Calculated properties

Within PBE0-D3(BJ) on r2SCAN+rVV10 geometries, the reaction C=C + H2O → C(OH)-CH of one molecule with one C=C bond in a-C:H with 36 at.% H (modeled as C96H54) (lowest found in a search over such bonds) (remark: the same calculation in r2SCAN+rVV10 missed its lab check on reaction energies; the glass is a bond-switching model) is found to have a ΔEr with respect to the isolated gas molecule and the empty glass host (exothermic if < 0) of -0.93 eV.

An ordered monolayer of the phosphonic acid C2H7O3P (R-PO(OH)2 → RPO3H* + H*, R = ethyl, H* on a surface anion) on bare (001)-oriented monoclinic HfO2 surface (2.53 molecules per nm², 2 per cell) was studied in rev-vdW-DF2 (remark: not checked against measurements; protons moved, so the layer isn't quite the equation's product; includes a rearrangement of the surface), where its ΔE_rxn per molecule (vs uncoated surface + gas, negative if favourable) equals -3.92 eV and its SAM formation energy per area vs the unfunctionalized surface and gas-phase precursor (favorable when negative) equals -9.9 eV/nm².